RPBE//rev-vdW-DF2 run on the reaction Ir(acac)(CO)2(g) + 10 H2O(g) → Ir(s) + 7 CO2(g) + 27/2 H2(g), acac: acetylacetonate (remark: this method missed its lab check, putting depositions too far uphill) finished: electronic reaction energy = 3.76 eV, reaction free energy with each gas at 1 bar (200 °C) = -3.53 eV, reaction free energy with each gas at 1 bar (300 °C) = -4.54 eV, reaction free energy with each gas at 1 bar (400 °C) = -5.58 eV